compound; space group; system; theory; remark; result
hydroxylated monoclinic HfO2(-111) surface (2.3 terminal OH/nm², 2.3 bridging OH/nm²); -; "Cl atom (in ClMoO2; bonded to Mo) of the adsorbed product of the step O-H* + MoO2Cl2 → O-MoO2Cl* + HCl, surface coverage 0.76 nm⁻²"; HSE06 ΔSCF on r²SCAN+rVV10 geometries; "not checked against measurements; the product may have lower forms"; EB(Cl 2p3/2) − EB(Cl 2p3/2, Cl bonded to Mo in MoO2Cl2 gas) -2.10 eV
Si4O5N2 on Si(001); -; Si dangling bond (backed by three Si, a model of the Pb1 centre) with added SH near the interface, 1.1 Å into the Si from interface 2; DFT-r2SCAN; "one site in one model; the site was built around H, so may be tight; a lower structure may be missing; not checked against measurements"; "passivation reaction energy (negative if exothermic) exchanging atoms with orthorhombic S8 and H2 molecules (Fermi level at mid-gap of Si) -0.09 eV; energy change on passivation by H2S, giving off 1/2 H2, with the Fermi level at the centre of the silicon band gap (negative if energy is released) 0.19 eV"
Cu; Fm-3m; freestanding (111) thin film (t = 0.62 nm), 3 atomic layers thick, top surface covered by an ordered oxygen overlayer at 9 atoms nm⁻²; DFT-r2SCAN; magnetic here, unlike the bulk, perhaps spuriously; "O height above the topmost atom of the film 1.02 Å; d_min(O_ads–Cu) 1.85 Å"
gaseous TiF4(OMe2); -; name: (dimethyl ether)tetrafluorotitanium; ωB97M-V//ωB97X-D3(BJ); -; "E⁺(R_cation) − E⁺(R_neutral) for a cation made of weakly interacting fragments -1.16 eV; anion relaxation energy (E_relaxed − E_neutral geometry) -0.92 eV"
a free-standing (111) film of 5 cation layers cut from polar orthorhombic (Pca21) Hf0.5Zr0.5O2; -; polar axis c, Hf and Zr in alternate planes, with 5 H2O taken up on each face per 45 Å² cell; one-shot HSE06 on r²SCAN+rVV10 orbitals and geometries; "the same calculation in r2SCAN+rVV10 missed its lab check; includes the effect of the field from its faces' net charge"; ΔE_ads per H2O vs. the bare slab (exothermic if negative) -0.887 eV
AlAs; F-43m; N on As's site at the antiphase boundary on (110), after sliding sideways from the ideal structure, charge 0; HSE06 on r²SCAN geometries; "not checked against measurements; the reference site may not be converged"; "segregation energy at the site closest to the fault plane (negative = bound) 0.619 eV; E_seg at the most stable site near the fault, negative for binding -0.325 eV"
(011) twin boundary in MnP-type NiSi with interstitial oxygen; -; 1.51 solute atoms/nm²; DFT-PBEsol; not checked against measurements; energy of segregation from the same kind of site in bulk NiSi to the most stable site (negative if bound) -0.16 eV
In2O3 in the amorphous state; -; "In atom (neighbours O at 2.13, 2.15, 2.18, 2.18 and 2.36 Å; H at 1.94 Å; nearest metal In at 3.28 Å; 1.94 Å from the defect) at an O vacancy holding one H (charge +1; as H on metal; the missing O was bonded to 4 In; nearest metals In at 2.0 Å, In at 2.1 Å, In at 2.4 Å, In at 2.4 Å and In at 3.7 Å)"; r²SCAN ΔSCF; "not checked against measurements; a learned potential made the glass; without the cell's charged background, about 0.2 eV higher per unit of positive charge"; core-electron binding energy shift ΔCEBE of In 3d from the In mean in the defect-free film 0.15 eV